Computed values

| Formula | Symmetry | Theory | Result |
|---|---|---|---|
| Cs2PtBr4Cl2 | I4/mmm | r2SCAN+rVV10 | mean Bader charge (Cs) 0.85 e; mean Bader charge (Pt) 0.81 e; mean Bader charge (Br) -0.38 e; mean Bader charge (Cl) -0.49 e |
| Y2TeO6 | P2_1/c | r2SCAN + SOC | valence spin splitting 0.00 meV; valence spin splitting coefficient α 0.00 eV Å; conduction spin splitting 0.00 meV; conduction spin splitting coefficient α 0.00 eV Å |